{"compound": "hexagonal Mg-Cu compound MgCu5", "space_group": "P6/mmm", "system": "Mn-on-Mg substitution (MnMg), 1 in every 6 substituted", "method": "SevenNet-0 (machine-learned potential)", "substitution energy [eV]": 1.3}